First-principles data

Sr2NiAuN (space group P4/mmm, #123) / PBEsol / resistivity ρ at 300 K: 14 μΩ-cm
HfTaVSi6 (space group P2, #3) / r2SCAN / resistivity ρ at 300 K: 18 μΩ-cm
Ag2LaZn3 (space group P6/mmm, #191) / r2SCAN / resistivity ρ at 300 K: 25 μΩ-cm
HfAu5Al (space group P4/mmm) / PBEsol / resistivity ρ at 300 K: 26 μΩ-cm
Rh3Pt (space group Pm-3m, #221) / r2SCAN / resistivity ρ at 300 K: 6 μΩ-cm
ScZn3 (space group P63/mmc, #194) / r2SCAN / resistivity ρ at 300 K: 22 μΩ-cm
Ti5Cu (space group P4/mmm, #123) / r2SCAN / resistivity ρ at 300 K: 72 μΩ-cm
ZrNiSi (space group P63mc) / r2SCAN (remark: doubtful) / resistivity ρ at 300 K: 46 μΩ-cm
Zr2W3N5 (space group P-6m2, #187), on the lattice of Ti2W3N5 / PBEsol / resistivity ρ at 300 K: 30 μΩ-cm
Sc4CS2 (space group Cmmm, #65) / PBEsol / resistivity ρ at 300 K: 26 μΩ-cm
ordered In0.5Ga0.5Te (space group P4/mmm, #123), at 6 GPa / PBEsol / resistivity ρ at 300 K: 15 μΩ-cm
In3NAs2 (space group P3m1, #156), +3% uniaxial strain along [0001] / PBEsol (remark: doubtful) / resistivity ρ at 300 K: 77 μΩ-cm
MoRuNi2 (space group I-4m2) / PBEsol / resistivity ρ at 300 K: 24 μΩ-cm
IrPt2Zn (space group P4/mmm, #123) / PBEsol / resistivity ρ at 300 K: 13 μΩ-cm
MgRuIrGa (space group F-43m, #216) / PBEsol / resistivity ρ at 300 K: 12 μΩ-cm
TaRu3Al2 (space group Cmmm, #65) / PBEsol / resistivity ρ at 300 K: 9 μΩ-cm